{"compound": "1T-VSe2", "space_group": "P-3m1", "system": "Zr substituting for V, 1 in 9", "method": "rev-vdW-DF2", "remark": "not the ground state; doubtful", "substitution energy [eV]": -1.43}
{"compound": "GaBP2", "space_group": "Cmmm", "method": "mBJ", "hole mass (harmonic mean over directions) [m_e]": 0.400}